* thiourea (CH4N2S) (Pnma), +1.2% uniaxial strain along [001]: rVV10 mean electron effective mass 1.49 electron masses